At the HSE06 level, a Cd dopant on an Al site (Cd_Al) (site 1 of 2) in SrAl4O7 (strontium dialuminate) in C2/c (1 in 16) shows an a-axis lattice constant of 13.20 angstrom, a unit-cell edge length b of 9.172 angstrom, a lattice constant c of 5.536 angstrom, a mean dopant–neighbour distance over the 4 closest atoms of 2.146 angstrom and a relative change in volume per atom of 2.577 %.
According to PBEsol+DMFT, Fe12PdPt3 in Im-3m has a largest long-lived d-shell local moment in the paramagnetic state of 1.991 Bohr magnetons, an instantaneous d-shell moment (maximum over sites) of 2.494 Bohr magnetons and an effective mass enhancement of 4.614.
At the LDA level, the (010) surface of ZrO2 (zirconia) in C2/m (16.3 Å film) shows a computed E_gap of 3.67 eV. Measurements on ZrO2 (phase not stated) find a band gap of 5.8 eV (gate oxide).
At the PBEsol level, a neutral Ga-on-P antisite in Ga4PAsSb2 in Pmm2 (32-atom cell) (remark: doubtful) shows a total magnetization of the cell of 0.295 Bohr magnetons and a largest on-site spin moment of 0.035 Bohr magnetons.
According to r2SCAN+D3(BJ), the CaNRhSi(100) surface in P4/nmm (5.8 Å film) has a surface energy γ of 1.80 J/m2.
According to r²SCAN, Y6PSb5 in C2/m has a formation energy from the elements of -1.46 eV atom⁻¹.
At the HISS level, Hg2SeTe2Zn in P3m1 shows a computed largest gap near E_F of 0.405 eV and a computed energy gap between occupied and unoccupied states of 0.405 eV.
According to HSE06, a neutral Y-on-Ga antisite (Y_Ga) (5-fold site) in Ga6Y in P4/nbm (28-atom cell) has a density of states within about 0.4 eV of the Fermi energy of 0.270 states/eV per atom.
According to HSE06, the GeO4Si(010) surface in Cmmm (6.1 Å film) has a surface energy γ of 0.86 J/m2.
At the PBEsol level, a neutral S-on-Cr antisite (S_Cr) in AgCr2S4 in I4_1/amd (28-atom cell, from the pure elements) shows a defect formation energy of 2.59 eV.
According to PBEsol, a N dopant on a C site (N_C) (site 2 of 2) in B3C4Lu4 in P2/m (1 in 16) has an a-axis lattice constant of 3.357 angstrom, a unit-cell edge length b of 3.438 angstrom, a lattice constant c of 11.64 angstrom, a d_avg (doped site to nearest atom) of 1.469 angstrom and a relative change in volume per atom of -0.516 %.
According to RS-DDH, a N dopant on an O site (N_O) in Cl5Cs2MoO in I4mm (1 in 4) (remark: doubtful) has a computed largest gap near E_F of 3.221 eV.
At the r2SCAN+rVV10 level, a sheet of WSeTe in C2/m (4 layers) shows a density of states within about 0.2 eV of the Fermi energy of 0.232 states/eV per atom.
According to optB88-vdW, a neutral S-on-Bi antisite (S_Bi) in BiS4ScTl2 in P2/m (32-atom cell, from the pure elements) (remark: doubtful: it includes the strain energy of another functional's geometry) has a defect formation energy of 2.51 eV.
According to r2SCAN+rVV10, a Sn dopant on a Sb site (Sn_Sb) in CrSbSe3 (chromium antimony triselenide) in Pnma (1 in 8) has a ΔE_sub of 0.00 eV.
According to PET-OMAD-S (machine-learned potential), a neutral Ir vacancy (site 1 of 2) in La8Ir5Ni in I-4 (28-atom cell, from the pure elements) has a defect formation energy of 1.10 eV.